First-principles data

Task: estimate the r2SCAN meta-GGA result for the (10-10) surface of beta-USi2 (P6/mmm).
Answer: surface formation energy 1.22 J/m^2

Q: What does r2SCAN+rVV10 give for the (001) NbAu3 surface (P4/mmm)?
A: The surface formation energy is 1.40 J/m^2.

Task: estimate the r2SCAN+rVV10 result for a (110) slab of sinoite (disilicon dinitride oxide).
Answer: surface formation energy 2.17 J/m^2

Task: estimate the r2SCAN meta-GGA result for the (001) Ba10Bi4O3 surface (I4/mmm).
Answer: surface formation energy 0.29 J/m^2

Task: estimate the r2SCAN+rVV10 result for the (20-1) Ge3AsP2 surface (C2/m).
Answer: surface formation energy 0.16 J/m^2

Q: What does r2SCAN meta-GGA give for the (111) Hf2MnIr surface (Fm-3m) (nonmagnetic calculation)?
A: The surface formation energy is 2.89 J/m^2.

Task: estimate the DFT (PBEsol) result for the (10-17) Na5Ca2 surface (R-3m).
Answer: surface formation energy 0.30 J/m^2

Task: estimate the r2SCAN+rVV10 result for the (001) Ag2HgSnTe2Se2 surface (C2).
Answer: surface formation energy 0.36 J/m^2

Task: estimate the r2SCAN meta-GGA result for the (111) NaBaB12 surface (Fm-3m).
Answer: surface formation energy 1.82 J/m^2

Task: estimate the r2SCAN meta-GGA result for the (10-14) surface of Ta7Ni6 (R-3m) (no spin).
Answer: surface formation energy 2.90 J/m^2

Task: estimate the r2SCAN+rVV10 result for the (011) orthorhombic molybdenum hexafluoride surface.
Answer: surface formation energy 0.13 J/m^2

Task: estimate the r2SCAN meta-GGA result for the (11-23) YCu3Te3 surface (R-3).
Answer: surface formation energy 0.24 J/m^2